Computed values

formula & space group & system & method & remark & result \\
\hline
Ag2CuAl4 & Imm2 & (010) surface, 5.8 Å film & r2SCAN meta-GGA & doubtful: the cell's symmetry or starting geometry may have kept it from a lower structure & density of states within about 0.2 eV of the Fermi level 0.387 states/eV per atom \\
orthorhombic Al10Nb3Ti3 & Cmmm & neutral Ti_Al (next to 8 Al and 4 Nb), 32-atom simulation cell & HSE06 hybrid DFT & - & density of states within about 0.4 eV of the Fermi level 0.405 states/eV per atom \\
Cu5Al2Si & I4/mmm & (100) surface, 5.6 Å film & HSE06 hybrid DFT & - & computed band gap 0.00 eV \\
Pt2Cu & I4/mmm & (001) surface, 22.3 Å film & LDA+SOC & - & work function 6.02 eV \\